At the DFT (PBEsol) level, tetragonal NiRu [P4/mmm, tetragonal] (uniaxially strained by +1.5% along [100]) shows a frequency of the lowest Γ-point optical mode (negative values denote imaginary frequencies) of 185.6 cm⁻¹.

At the MACE-MPA-0 (machine-learned potential) level, antifluorite dimagnesium stannide (P = 0.5 GPa) shows a frequency of the lowest Γ-point optical mode (negative values denote imaginary frequencies) of 193.8 cm⁻¹.

According to MACE-MPA-0 (machine-learned potential), cubic tungsten(IV) oxide (WO2) [Fm-3m, cubic] (P = 6 GPa) has a frequency of the lowest Γ-point optical mode (negative values denote imaginary frequencies) of 299.0 cm⁻¹.

According to SevenNet-l3i5 (machine-learned potential), orthorhombic Zr2CaBaO6 [Amm2, orthorhombic] has a frequency of the lowest Γ-point optical mode (negative values denote imaginary frequencies) of -93.86 cm⁻¹.